DFT results

compound, system, functional, remark, result
"Ge-doped GaAs (F-43m, 6.25% of As sites substituted, 1.4×10²¹ cm⁻³)", "neutral dopants in a periodic supercell, undoped r2SCAN lattice parameters, without SOC", LAK on r²SCAN geometries, not checked against measurements, valence band maximum relative to the Fermi level 0.305 eV; depth of the Fermi level below the CBM 1.630 eV
magnesium-doped InP (F-43m) with a dopant concentration of 6.1×10²⁰ atoms/cm³ (3.12% of the indium replaced), "without spin-orbit coupling, r2SCAN+rVV10 cell size and shape kept as before doping, periodically spaced neutral dopants", LAK on r²SCAN geometries, not checked against measurements, Fermi level position below the valence band maximum of the undoped host at the same hole concentration with a jellium background 0.165 eV
2H-phase MoSe2 (P63/mmc) with 3.12% Nb-for-Mo substitution (dopant concentration 5.0×10²⁰ cm⁻³), "ordered uncharged dopants in a bulk layered crystal, r2SCAN+rVV10-optimized lattice of the undoped material, spin-orbit effects ignored", TASK on r²SCAN+rVV10 geometries, not checked against measurements, rigid-band E_V − E_F of the undoped host at the same hole density 0.254 eV; rigid-band DOS at E_F of the host at the same p-type carrier concentration 3.1e+21 per eV per cm³
"Si-doped GaAs (F-43m, 6.25% of As sites substituted, 1.4×10²¹ cm⁻³)", "neutral dopants in a periodic supercell, undoped r2SCAN lattice parameters, without SOC", LAK on r²SCAN geometries, not checked against measurements, valence band maximum relative to the Fermi level 0.316 eV; depth of the Fermi level below the CBM 1.722 eV